With WC, we obtain for anti-CdI2-type CTa2 ((0001) in-plane biaxial strain of -3.6%) a calculated band gap of 0.0 eV. Experimentally, unstrained CTa2 (P-3m1) has a band gap of 0 eV (a metal, no gap).